Simulation summary

When Heusler ScNi₂Sn is calculated with derived from Eliashberg theory (on r²SCAN's linear response, with PBEsol's spin-orbit correction), the pair-breaking current density in the absence of defects is 6 MA/cm². When ordered Hf₀.₂Ti₀.₈N (I4/m) (spin-orbit: if heavy) is calculated with derived from Eliashberg theory (on r²SCAN's linear response, with PBEsol's spin-orbit correction), the pair-breaking current density in the absence of defects is 199 MA/cm². When Ti₅NbTe₂ (P4̄m2) (spin-orbit: if heavy) is calculated with derived from Eliashberg theory (on r²SCAN's linear response, with PBEsol's spin-orbit correction), the pair-breaking current density in the absence of defects is 87 MA/cm². We ran derived from Eliashberg theory (on r²SCAN's linear response, with PBEsol's spin-orbit correction) on Ba3Au4Ga4 (Immm) and found that its pair-breaking current density in the absence of defects is 11 MA/cm². When LuNi2B2C (I4/mmm) (spin-orbit: if heavy) is calculated with derived from Eliashberg theory (on r²SCAN's linear response, with PBEsol's spin-orbit correction), the pair-breaking current density in the absence of defects is 242 MA/cm². When Ti4TaN5 (R3m) is calculated with derived from Eliashberg theory (on r²SCAN's linear response, with PBEsol's spin-orbit correction), the pair-breaking current density in the absence of defects is 35 MA/cm². When Nb₃W (Fm3̄m) (spin-orbit: if heavy) is calculated with derived from Eliashberg theory (on r²SCAN's linear response, with PBEsol's spin-orbit correction), the pair-breaking current density in the absence of defects is 114 MA/cm².